DFT results

compound, symmetry, case, method, remark, result
bare bixbyite In2O3(111), -, "reaction InCl3(N2H4)* + 3 H* (on O) → In vacancy holding 3 H + InCl3(N2H4)(g) at a top In atom (originally bonded to 5 O), 1.78 nm² cell", HSE06-D3(BJ)//r²SCAN+rVV10, not checked against measurements; a state may be metastable; the last uptake includes an O atom's return to its site, desorption energy of the etch product 3.16 eV
clean (001) face of TiSi2 in the C54 structure, -, "C atom (bonded to 3 H and C; C-C 1.50 Å) of intact adsorbed acetylacetone (enol), coverage 0.64 per nm²", r²SCAN ΔSCF on r²SCAN+rVV10 geometries, "not checked against measurements; the thin slab distorts; the surface is metastable, as it has a lower form", "initial-state part of the C 1s shift (relative to C bonded to 3 H and C in gaseous Hacac, 1.50 Å from its heavy neighbour, after adding the adsorbate-free surface's work function) 0.16 eV"
the reaction Ru(tmm)(CO)* → Ru(tmm)* + CO* on Ru(10-11), -, tmm: trimethylenemethane, rev-vdW-DF2, -, Ru-C distance in the transition state (breaking bond) 2.28 Å; magnitude of the transition state's imaginary frequency (rigid slab) 68 cm-1; net Bader charge on the adsorbate in the transition state -0.65 e; zero-point correction to the forward barrier 0.00 eV
gas-phase dissociative ionization e⁻ + SiMe(OMe) → Si(OMe)⁺ + CH3 + 2 e⁻, -, -, B2GP-PLYP-D3(BJ)//ωB97X-D3(BJ), not checked against measurements, thermochemical threshold energy at 0 K 9.21 eV
the gas-phase dissociation RuI(CO)2 → RuI(CO) + CO, -, -, CCSD(T)//ωB97X-D3(BJ), not checked against measurements; a ground state's spin is unsure, bond dissociation energy at 0 K 2.08 eV
amorphous InGaZnO4 of low density (5.24 g/cm³), -, "H atom (of a hydroxyl; nearest O at 0.973 and 2.39 Å; its O has In at 2.11 Å (which has 5 O), Zn at 2.17 Å (4 O), Zn at 2.19 Å (4 O)) at interstitial H (charge +1; as a hydroxyl; nearest metals In at 2.6 Å, Zn at 2.7 Å, Zn at 2.7 Å, Zn at 2.7 Å and Ga at 3.3 Å)", LAK on r²SCAN geometries, "such values missed their lab check, which had only other elements; a learned potential made the glass", quadrupole coupling C_Q of ²H 0.280 MHz; field-gradient asymmetry η 0.03
amorphous HfO2 with 6.7 OH/nm², -, "reaction [C5HF6O2]* + HfCp(NMe2)3 → NMe2* + [C5HF6O2]Hf(C5H5)(NMe2)2* (HfCp(NMe2)3 = (cyclopentadienyl)tris(dimethylamido)hafnium) at a full inhibitor layer of hexafluoroacetylacetone (enol) (bound by Hhfac + OH* → C5HO2F6* + H2O; 2.5 per nm²), less one molecule per cell,, 1.19 nm² cell, gas at 10 Pa", transition-state theory on optB88-vdW//r²SCAN+rVV10, "not checked against measurements; from a constrained structure, not a true saddle; one patch of a glass that a learned potential made; the product can fall back, so it assumes a further step that takes 1 s; the reference layer relaxed to a lower form; with estimated vibrations", "log10 of the net rate per site in s⁻¹, ignoring competing reactions (150 °C) -17.1; log10 of the net rate per site in s⁻¹, ignoring competing reactions (250 °C) -16.5; log10 of the net rate per site in s⁻¹, ignoring competing reactions (350 °C) -17.1"
wurtzite ZnO with Mg on 66.7% of the cation sites, -, "(0001) film at +2% biaxial strain, one quasi-random Mg32Zn16O48 cell, lowest unconstrained path found for polarization reversal in 48 formula units", r²SCAN+rVV10, not checked against measurements; its saddle is one of uniform reversal, switching barrier 29.6 meV per formula unit
*NiHCl + *H → *NiCl + *H2 on the mixed Al/Ni-terminated NiAl(110) surface, -, -, harmonic transition-state theory on r²SCAN+rVV10//rev-vdW-DF2, the same calculation in rev-vdW-DF2 missed its lab check on barriers, "log10 of the forward rate constant in s⁻¹ (200 °C, per site at unit coverages) -0.6; log10 of the forward rate constant in s⁻¹ (300 °C, per site at unit coverages) 1.8; log10 of the forward rate constant in s⁻¹ (400 °C, per site at unit coverages) 3.5; log10 of the backward rate constant in s⁻¹ (300 °C, per site at unit coverages) 7.2"
gaseous trimethyl(methylcyclopentadienyl)platinum (Pt(MeCp)Me3), -, "C atom (bonded to 3 H and Pt; one of 3 alike), isolated molecule", r²SCAN ΔSCF on r²SCAN+rVV10 geometries, "its lab check passed, but lacked some of these elements", "core-level C 1s binding energy (from the vacuum level, calibrated to one measured line) 289.27 eV; core-level C 1s binding-energy shift (relative to C bonded to 4 H in gaseous CH4) -1.57 eV; initial-state part of the C 1s shift (relative to C bonded to 4 H in gaseous CH4) 0.10 eV; final-state (screening) part of the C 1s shift (relative to C bonded to 4 H in gaseous CH4) -1.67 eV"
atomic B on the Si-terminated WSi2(112) surface (tetragonal phase), -, -, rev-vdW-DF2, an adsorbed atom has sunk below the surface, net Bader charge on the adsorbate -1.67 e; work function change on adsorption (one adsorbate per 1.24 nm²) 0.03 eV; highest harmonic wavenumber of the adsorbate 617 cm-1
scandium monosilicide, #63, 0.2 at.% excess Si, RPBE + transition-state theory with r²SCAN vibrations, the same calculation in r2SCAN missed its lab check on diffusion in compounds; a lower path may exist, Arrhenius activation energy at 300 °C of the net-transport (not tracer) diffusivity of whole formula units (along c) 2.72 eV; log10 of the net-transport (not tracer) diffusivity of whole formula units in cm²/s at 100 °C (along c) -39.9; log10 of the net-transport (not tracer) diffusivity of whole formula units in cm²/s at 300 °C (along c) -27.1; log10 of the net-transport (not tracer) diffusivity of whole formula units in cm²/s at 400 °C (along c) -23.5
clean (110) surface of tungsten, -, "surface W atom (bonded to H and 10 W, and to C and Pt of the adsorbate; 0.1 Å above the adsorbate-free surface's top heavy atom) beside reacted Pt(MeCp)Me3 (split into C8H13Pt (on W) and CH3 (on W)), coverage 0.88 per nm²", r²SCAN ΔSCF on r²SCAN+rVV10 geometries, "its lab check passed, but had no case like this; other products may be lower", "core-level W 4f7/2 binding energy (from the Fermi level, calibrated to one measured line) 31.35 eV; core-level W 4f7/2 binding-energy shift (relative to the substrate's own line) -0.05 eV; initial-state part of the W 4f7/2 shift (relative to the substrate's own line) 0.09 eV; final-state (screening) part of the W 4f7/2 shift (relative to the substrate's own line) -0.14 eV"
O-deficient site (V_O) with added H close to the a-SiO2/a-InGaZnO4 interface, -, 0.3 Å into the amorphous SiO2 from interface 1, HSE06, one site in one model; shallow levels aren't counted; the passivant doesn't stay bonded at the defect; its depth differs with its charge, stable charge with the Fermi level at the VBM of amorphous InGaZnO4 3 e; stable charge with the Fermi level at the CBM of amorphous InGaZnO4 1 e
IrSn2, #225, r2SCAN structure, HSE06 + Boltzmann transport with a constant mean free path, the same calculation in r2SCAN missed its lab check, ordinary weak-field Hall coefficient at 295 K (negative if electron-like) 3.18 ×10⁻¹⁰ m³/C
bare (0001) β-Si3N4, -, "C atom (in C5H7O2; bonded to O and 2 C, and to N of the surface; one of 2 alike) of reacted acetylacetone (enol) (split into C5H7O2 (on N and Si) and H (on N)), coverage 0.67 per nm²", PBEsol ΔSCF on r²SCAN+rVV10 geometries, "its lab check passed, but had no case like this; the surface is metastable, as it has a lower form; other products may be lower", "core-level C 1s binding energy (from the vacuum level of the adsorbate-free surface, calibrated to one measured line) 293.19 eV"
"CF3I-adsorbed α-cristobalite SiO2 (101) surface, 4.9 single silanol groups/nm²", -, "coverage 0.61 per nm², intact", rev-vdW-DF2//r²SCAN+rVV10, the same calculation in r2SCAN+rVV10 missed its lab check, adsorption energy (negative if bound) -0.30 eV
nickel monosilicide, #62, iridium-on-silicon substitution (IrSi), r2SCAN, not checked against measurements, "formation energy relative to that of Ir's most stable site (extreme Ni-rich limit, where a native defect costs no energy) 1.38 eV; formation energy relative to that of Ir's most stable site (extreme Si-rich limit, where a native defect costs no energy) 5.59 eV; formation energy relative to that of Ir's most stable site (chemical potentials midway between their two extremes) 3.48 eV"
zinc-blende gallium(III) phosphide, #216, "gallium vacancy (VGa), charge 0, spin 3/2, about Td symmetry, nucleus: P with 4 Ga at 2.36 to 2.38 Å, 3.9 Å from the atom with the most spin, mean of 12 alike", DD-PBE0 on HSE06 geometries, the isotropic part lacks core polarization, isotropic ³¹P hyperfine coupling a 10.2 MHz; axial ³¹P hyperfine coupling b (A∥ = a + 2b) 5.57 MHz
N_O in amorphous In-Zn oxide (In:Zn = 1:3), -, "at an O site originally bonded to Zn at 1.95 Å, Zn at 1.99 Å, Zn at 2.04 Å, In at 2.08 Å, Fermi level at the conduction band minimum, against ½N2 and ½O2", r2SCAN, "a learned potential made the glass; not checked against measurements, and a related check on crystals missed; a single hole may be bound too weakly; one site in one model; may include the glass's own relaxation", formation energy (charge 0) 4.59 eV
monoclinic ZrO2(010) between TiN(001) electrodes with 5.5 more O per nm², -, mean line of the regular N atoms inside the electrode in a stack, LAK ΔSCF on r²SCAN geometries, one small model of the interface, "core-level N 1s binding energy (from the Fermi level, calibrated to one measured line) 397.12 eV"
amorphous Ta2O5, -, "reaction Ta-O + H2 → Ta-H + H-O of one molecule with one Ta-O bond, at one 2.05 Å bond picked as typical, with the attacked Ta bonded to 6 O, and the leaving O to 3 Ta at angles of 108° and 124° to the bond, at the transition state", r²SCAN+rVV10, a learned potential made the glass; reducing the cations instead may be far more favourable; the attacked bond doesn't fully break; a higher saddle may lie on the way, Bader charge of the attacked Ta 2.85 e; Bader charge of the leaving O -1.25 e; Bader charge of the molecule's attacking H -0.41 e; Bader charge of the transferred H 0.47 e
adsorbed MoOI on silicon-terminated MoSi2(10-11) (hexagonal polymorph), -, -, detailed balance with unit sticking on rev-vdW-DF2, this method missed its lab check on binding energies, log10 of the desorption rate constant in s⁻¹ (200 °C) -40.6; log10 of the desorption rate constant in s⁻¹ (300 °C) -30.2; log10 of the desorption rate constant in s⁻¹ (400 °C) -22.9
diamond cubic elemental silicon, -, "carbon–tin complex (C_{i}–Sn_{Si}), in its lowest form at each charge", HSE06, a charge isn't stable at this strain, transition level above the valence band top at -2% biaxial strain in the (001) plane in the most favourable orientation (0/-1) 0.904 eV; transition level above the valence band top at +2% biaxial strain in the (001) plane in the most favourable orientation (0/-1) 0.906 eV
hafnium zirconate, #7, "hydrogen–carbon complex (H_{i}–C_{O}), polar orthorhombic phase, Hf and Zr in alternate (001) planes, charge -3, at a 4-fold site of O, C1 symmetry, local vibrational mode: the 3rd highest of 4", r2SCAN, the structure may be metastable in r2SCAN, share of the mode's kinetic energy (on the defect's H) 0.90; share of the mode's kinetic energy (on an O 2.23 Å from the defect's H) 0.03; share of the mode's kinetic energy (on an O 2.29 Å from the defect's H) 0.02
"Ge(100)-(2×1), with one H on each dimer atom", -, "reaction Ge-H* + PH3 → Ge-PH2* + H2, 1.28 nm² cell", r²SCAN+rVV10, not checked against measurements, reaction energy (from the separated reactants to the adsorbed products) -0.34 eV; reaction energy (from the separated reactants to the separated products) -0.32 eV; desorption energy of the gaseous product 0.02 eV
reaction [Ni(H2O)6]²⁺ + C2H3N3 ⇌ [Ni(C2H3N3)(H2O)5]²⁺ + H2O in aqueous solution, -, "ligand, in any protonation state: 1,2,3-triazole", LC-ωPBE-D3(BJ)/SMD//B3LYP-D4 with no outer waters, the same calculation in ωB97M-V/SMD missed its lab check; the method's mean absolute error on like measurements is 8.8 log units; a structure keeps a stray imaginary mode, log10 of the binding constant at 25 °C 3.4
O vacancy in a TiN(001)/monoclinic HfO2(010)/TiN(001) stack, -, "6.9 Å from the electrode's outer plane at interface 1, in the monoclinic HfO2, at a site bonded to 4 Hf, 9.4×10¹³ per cm²", HSE06, one site in one model; not checked against measurements, "formation energy at the electrode's Fermi level (against O2 molecules) 6.29 eV; scavenging energy to move this site's O into the electrode (negative if favourable) (on an inner site of the electrode's N, which is pushed towards the interface or into it) 6.66 eV; scavenging energy to move this site's O into the electrode (negative if favourable) (in a vacancy of N that the electrode already has) 2.28 eV; energy to move this site's O to the nearer interface (negative if favourable) 0.43 eV"
defective α-AlF3(01-12) surface with one AlF3 added as an ad-unit, -, "ligand transfer F* + TiCl4 → Cl* + TiFCl3, which hands Cl to the added Al atom (originally bonded to 5 F), 1.92 nm² cell", r²SCAN+rVV10, this method missed its lab check on barriers; a higher saddle may lie on the way; a lower path may exist; the barrier may be largely the molecule's release from another site, "activation barrier (from the adsorbed state) 1.79 eV; transition-state energy (relative to the separated reactants) 0.14 eV; reverse barrier (from the adsorbed products) 1.85 eV; overall barrier (largest rise from any state to a later one, desorption included) 1.81 eV"
formation of NH2* and H* from NH3* on the Ir(111) slab with EtCp preadsorbed at a surface density of 1.9 nm⁻², -, 1.61 nm² cell, optB88-vdW//rev-vdW-DF2, the same calculation in rev-vdW-DF2 missed its lab check on clean surfaces' barriers; any barrier to entering the layer is left out, energy of the transition state relative to the gas-phase reactant 0.30 eV
atomic F adsorbed on Al-terminated RuAl(100) precovered with 9.3 Al per nm², -, 1.07 nm² cell, rev-vdW-DF2, -, net Bader charge on the adsorbate -0.91 e; work function change on adsorption 0.43 eV; highest harmonic wavenumber of the adsorbate 562 cm-1
SiH2Cl2(ads) → SiH2Cl(ads) + Cl(ads) on the Co(0001) surface, -, -, harmonic transition-state theory on rev-vdW-DF2, "this method missed its lab check on barriers; it probably has a faster way to split; only an estimate, as no saddle converged; a reactant or product has no intact minimum", "log10 of the backward rate constant in s⁻¹ (300 °C, per site at unit coverages) -6.1"